DFT results

r2SCAN+SOC gives In₃GaS₂Se₄ [P1] (remark: doubtful: it includes the strain energy of another functional's geometry) an energy of mixing from Ga2SSe2 and In2SSe2 in the Imm2 structure of 2.635 meV/atom.
r2SCAN+SOC gives InGa3S2Se4 [P1] (remark: doubtful: it includes the strain energy of another functional's geometry) an energy of mixing from Ga2SSe2 and In2SSe2 in the Imm2 structure of 3.915 meV/atom.